First-principles data

thermal ALD-Ru on Ru(0001) (precursor: Ru(C6H6)(TMM), reactant: O2), doses: 10 Pa for 2 s then 100 Pa for 10 s, with 5 s purges, tmm: trimethylenemethane
functional: a mean-field microkinetic model on rev-vdW-DF2 (worse than guessing on published processes)
remark: this model missed its lab check; the model has no sink for the precursor's carbon, so any that stays limits growth; no growth of Ru, with solid RuO2 favoured; that may be false, as this functional puts deposition too far uphill; the lack of growth may be false, as a ligand can't leave in the model
net Ru growth per cycle (100 °C): 0.00 atoms/nm²

Gd- and Ta-codoped o-ZrO2 (Pca2₁), Gd at 6.25% and Ta at 6.25% of the cation sublattice, stress-free, one quasi-random Zr28Gd2Ta2O64 cell, lowest unconstrained path found for polarization reversal in 32 formula units
functional: r²SCAN+rVV10
remark: 4f levels left out
volume per cation site (at the transition state): 34.23 Å³
computed band gap (at the transition state): 4.3 eV

zincblende Ge0.5Si0.5, Pb_Ge, ordered model, neutral, 1e20 defects/cm³
functional: r²SCAN + T-matrix and Boltzmann transport
remark: this method missed its lab check; the real, disordered material conducts heat much less well
lattice thermal conductivity at 300 K (free paths limited by boundaries to 20 nm): 8.01 W/(m K)
lattice thermal conductivity at 300 K (free paths limited by boundaries to 100 nm): 16.2 W/(m K)
lattice thermal conductivity at 300 K (free paths limited by boundaries to 1000 nm): 26.0 W/(m K)

AlMe2Cl adsorbed on chlorinated α-Al2O3(0001), with 5.1 terminal Cl and 5.1 bridging OH per nm², coverage 0.73 per nm², intact
functional: rev-vdW-DF2//r²SCAN+rVV10
remark: not checked against measurements; counts from the monomer, though the vapour can be largely dimers
adsorption energy (negative if bound): -0.70 eV

Al3Zr (I4/mmm), antisite mixing between the sublattices, D023 structure, long-range order parameter 0.74, where 1 is ordered and 0 random
functional: LDA on PBEsol geometries
density of states at the Fermi level: 0.41 states/(eV atom)
energy above the perfect crystal: 0.154 eV/atom

ligand-exchange pathway from SiHCl3 + SiH2Cl2 to SiCl4 + SiH3Cl in the gas phase
functional: PW6B95-D3(BJ)//ωB97X-D3(BJ)
remark: not checked against measurements
reaction enthalpy at 298 K: 7.3 kJ/mol

amorphous In-Ga-Zn-O (In:Ga:Zn = 2:1:2), O atom (bonded to 2 In, 1 Ga and 1 Zn at 1.88 to 2.23 Å), defect-free, quenched sample 3
functional: r²SCAN with semicore states
remark: such values missed their lab check; a learned potential made the glass
quadrupole coupling C_Q of ¹⁷O: 4.44 MHz

the gas-phase dissociative electron attachment e⁻ + C7F8 → C6F5⁻ + CF3, parent molecule: octafluorotoluene
functional: B2GP-PLYP-D3(BJ)//ωB97X-D3(BJ)
remark: not checked against measurements
thermochemical threshold energy at 0 K: 1.37 eV

Rh(acac)3 adsorbed on Al/Rh-terminated RhAl(110), acac: acetylacetonate
functional: detailed balance with unit sticking on rev-vdW-DF2
remark: this method missed its lab check on binding energies
log10 of the desorption rate constant in s⁻¹ (200 °C): 9.6
log10 of the desorption rate constant in s⁻¹ (300 °C): 11.6
log10 of the desorption rate constant in s⁻¹ (400 °C): 13.0

β-Ga2O3, Li_i, in the lowest form on its migration path
functional: HSE06
remark: not checked against measurements
relaxation volume (charge +1, Fermi level at the valence band top): 5.6 Å³
relaxation volume (charge +1, Fermi level at the conduction band bottom): 13.0 Å³

gas-phase dissociative ionization e⁻ + ZrCp(OH) → Zr(OH)⁺ + Cp + 2 e⁻
functional: ωB97M-V//ωB97X-D3(BJ)
remark: not checked against measurements
thermochemical threshold energy at 0 K: 10.69 eV

AlHCl2(a) → AlCl2(a) + H(a) on the Al-terminated (100) face of RuAl
functional: harmonic transition-state theory on optB88-vdW//rev-vdW-DF2
remark: the same calculation in rev-vdW-DF2 missed its lab check on barriers
log10 of the forward rate constant in s⁻¹ (200 °C): 2.6
log10 of the forward rate constant in s⁻¹ (300 °C): 4.6
log10 of the forward rate constant in s⁻¹ (400 °C): 6.0
log10 of the backward rate constant in s⁻¹ (300 °C, per site at unit coverages): 10.9
log10 of the reaction probability per collision from the gas (300 °C): 0.0